Calculated properties

Ag$_5$SbS$_4$Cl$_2$ [#38] by r2SCAN meta-GGA → V/N 23.1 A^3/atom
BaAu4Al8Ge [P4mm] by r2SCAN meta-GGA → V/N 19.6 A^3/atom
Nb5V2 [I4/mmm] by r2SCAN meta-GGA → V/N 17.0 A^3/atom
Ga$_3$InMg$_3$ [#12] by r2SCAN meta-GGA → V/N 21.1 A^3/atom
ZnAuScCa [#99] by r2SCAN meta-GGA → V/N 21.3 A^3/atom
Tl$_2$Sc$_2$Gd$_2$O [#139] by r2SCAN meta-GGA → V/N 22.7 A^3/atom
Au$_5$AgCa$_4$ [#123] by r2SCAN meta-GGA → V/N 22.2 A^3/atom
AgCuY$_2$ [#38] by r2SCAN meta-GGA → V/N 23.2 A^3/atom